Crystal; Symmetry; Case; Method; d_min(Ar-Zr) [angstrom]; d_min(Ar-N) [angstrom]; d(Ar–V_N) with the vacancy at the nearest ideal N site [angstrom]
zirconium nitride; Fm-3m; Ar bound to the N vacancy, Ar next to 6 Zr and 12 N; r2SCAN; 2.58; 3.24; 0.00